Computed values

crystal & symmetry & case & theory & remark & result \\
\hline
(C, O)-codoped wurtzite Al$_{0.75}$Sc$_{0.25}$N (4.17% and 4.17% of anion sites, respectively) & - & fully relaxed Al$_{36}$Sc$_{12}$C$_{2}$N$_{44}$O$_{2}$ supercell, one special quasi-random structure & r2SCAN+rVV10 & - & density 3.364 g/cm³; ω$_{eff}$,⊥ of the polar phonons (⊥ c) 625 cm^-1; effective polar-mode frequency along the c-axis 467 cm^-1 \\
AlPd & No. 198 & anti-site disordering, degree of long-range order η = 0.75, 1 for perfect order, 0 for a random alloy & PBEsol & - & density 7.58 g/cm³; volume change relative to the perfect crystal with the same number of lattice sites (uncertainty at least 0.5 percentage points) 2.6 % \\
wurtzite AlN alloyed with Zn and Ti at 8.33% and 8.33% of the cation sites, respectively & - & (0001) film, 0% biaxial strain, one Al$_{40}$Zn$_{4}$Ti$_{4}$N$_{48}$ SQS & r2SCAN+rVV10 & - & density 3.587 g/cm³; ω$_{eff}$,⊥ of the polar phonons (⊥ c) 644 cm^-1; effective polar-mode frequency along the c-axis 555 cm^-1 \\
Si-doped tetragonal HfO$_{2}$ (P42/nmc) with 12.5% of the cation sites substituted & - & fully relaxed Hf$_{28}$Si$_{4}$O$_{64}$ supercell, one special quasi-random structure & r2SCAN+rVV10 & the tetragonal cell is distorted, and is tetragonal only on average & density 9.708 g/cm³ \\
wurtzite Ga0.75Sc0.25N with Al on 33.3% of the cation sites & - & stress-free, one quasi-random Ga20Al16Sc12N48 cell & r2SCAN+rVV10 & - & density 4.510 g/cm³; ω$_{eff}$,⊥ of the polar phonons (⊥ c) 579 cm^-1; effective polar-mode frequency along the c-axis 495 cm^-1 \\
wurtzite BeO with Mg on 4.17% of the cation sites & - & stress-free, one quasi-random Be46Mg2O48 cell & r2SCAN+rVV10 & - & density 3.043 g/cm³; ω$_{eff}$,⊥ of the polar phonons (⊥ c) 713 cm^-1; effective polar-mode frequency along the c-axis 672 cm^-1 \\
magnesium-doped HfO$_{2}$ in the polar Pca2_1 phase, Mg on 3.12% of cation sites with compensating V_O on 1.56% of O sites & - & (001) film, +1% biaxial strain, one Hf$_{31}$MgO$_{63}$ SQS & r2SCAN+rVV10 & - & density 10.149 g/cm³; effective IR-active phonon frequency 298 cm^-1 \\
Y-doped m-Hf$_{0.5}$Zr$_{0.5}$O$_{2}$ (P21/c), 12.5 cat% Y, with 3.12% compensating O vacancies & - & film constrained in plane to the (001) net of the polar phase, biaxially strained by 0%, own lowest-energy orientation, alloy modeled by one Hf$_{14}$Zr$_{14}$Y$_{4}$O$_{62}$ SQS & r2SCAN+rVV10 & - & density 7.583 g/cm³; effective IR-active phonon frequency 341 cm^-1 \\
polar orthorhombic (Pca21) HfO2 with V on 3.12% of the cation sites and N on 1.56% of the anion sites & - & stress-free, one quasi-random Hf31VO63N cell & r2SCAN+rVV10 & - & density 10.377 g/cm³; effective IR-active phonon frequency 304 cm^-1 \\
wurtzite GaN with Sc on 33.3% of the cation sites & - & (0001) film at +2% biaxial strain, one quasi-random Ga32Sc16N48 cell & r2SCAN+rVV10 & - & density 5.038 g/cm³; ω$_{eff}$,⊥ of the polar phonons (⊥ c) 519 cm^-1; effective polar-mode frequency along the c-axis 428 cm^-1 \\
B-doped wurtzite Al$_{0.75}$Sc$_{0.25}$N with B on 8.33% of cation sites & - & (0001) film, -3% biaxial strain, one Al$_{32}$Sc$_{12}$B$_{4}$N$_{48}$ SQS & r2SCAN+rVV10 & - & density 3.435 g/cm³; ω$_{eff}$,⊥ of the polar phonons (⊥ c) 606 cm^-1; effective polar-mode frequency along the c-axis 585 cm^-1 \\
La-doped, O-deficient tetragonal HfO$_{2}$ (P42/nmc) with La on 6.25% of cation sites and compensating vacancies on 1.56% of O sites & - & film constrained in plane to the (111) net of the polar phase, biaxially strained by -2%, own lowest-energy orientation, alloy modeled by one Hf$_{30}$La$_{2}$O$_{63}$ SQS & r2SCAN+rVV10 & the tetragonal cell is distorted, and is tetragonal only on average & density 10.344 g/cm³; effective IR-active phonon frequency 238 cm^-1 \\